First-principles data

Calculations on calcium gallate (CaGa2O4) (space group P21, #4) with r²SCAN yield a static dielectric constant of 9.9. In experiments on CaGa2O4 (phase not stated), the static permittivity is 10.6 (ceramic, at microwave frequency, sintered at 1275 C).
Calculations on Ca3SbBr2Cl (space group P4/mmm, #123) with r²SCAN yield a static dielectric constant of 18.6.
With r²SCAN, we obtain for strontium aluminum niobate (Sr2AlNbO6) (space group I4/m, #87) (remark: doubtful) a static dielectric constant of 25.6. When Sr2AlNbO6 (Fm-3m) is measured, the static permittivity is 25 (ceramic, microwave frequency).
Calculations on rhombohedral potassium niobate (space group R3m, #160) with r²SCAN yield a static dielectric constant of 33.6. When KNbO3 (Amm2) is measured, the static permittivity is 700 (293 K, approximate value).
With PBEsol, we obtain for MgIn2Se2Te2 (space group P1) (remark: doubtful) a static dielectric constant of 11.4.
With r²SCAN, we obtain for NaBrCl2 (space group P63/mmc, #194) a static dielectric constant of 8.3.
Calculations on FrAgS (space group Cmcm, #63) with r²SCAN yield a static dielectric constant of 7.3.
With r²SCAN+D3(BJ), we obtain for lanthanum yttrium oxide (LaYO3) (space group P-6m2, #187) a static dielectric constant of 13.5. In experiments on LaYO3 (Pnma), the static permittivity is 29 (film, La2O3 and Y2O3 combined 1:1).